We ran LAK on In₂Ga₃Al₃N₈ [Pm, monoclinic] (Pm ordered phase, 53% dissimilar pairs) and found that its calculated smallest direct gap is 1.818 eV.
We ran DFT-HSE06 on an ultrathin sheet of In₂SbI and found that its calculated smallest direct gap is 1.789 eV.